{"formula": "Zn2Hg2Se3Te", "sg": "Pm", "xc": "PET-MAD-S 1.6+D3(BJ) (machine-learned potential)", "volume [Å³ per atom]": 27}
{"formula": "Li2PdPbO4", "sg": "I-4m2", "xc": "DFT (PBE)", "formation energy [eV per atom]": -1.1}